First-principles data

r2SCAN gives TaW2Mo (space group Imm2) a shortest W–Mo bond length of 2.74 Å, a shortest W–W distance of 2.74 Å and a shortest Ta–W bond length of 2.77 Å.